Calculated properties

[LAK on r2SCAN geometries] amorphous InGaZnO4, H atom (of a hydroxyl; nearest O at 0.976 and 2.19 Å; its O has Ga at 1.95 Å (which has 4 O), Ga at 1.95 Å (5 O)) at interstitial H (charge -1; as a hydroxyl; nearest metals Ga at 2.4 Å, Ga at 2.5 Å, Zn at 2.8 Å, Ga at 2.9 Å and Ga at 3.1 Å) (remark: such values missed their lab check, which had only other elements; a learned potential made the glass; metals trap two of the electrons, and in HSE06 such forms are almost never as stable as charge +1): ²H quadrupole coupling constant C_Q = 0.266 MHz, electric field gradient asymmetry parameter = 0.09